DFT-HSE06 predicts that the (010) surface of Al4 In1 Sb5 (Imm2) (InSb-terminated, with AlSb beneath, from the bulk band edges) has an E_vac − E_CBM of 3.34 eV.

DFT-HSE06 gives substitutional N on the Se site in Ca5 S4 Se1 (C2/m) a (1+/0) defect level above the top of the valence band of 0.47 eV, a (1+/0) defect level below the bottom of the conduction band of 2.76 eV, a (0/1−) defect level above the top of the valence band of 1.25 eV and a (0/1−) defect level below the bottom of the conduction band of 1.98 eV.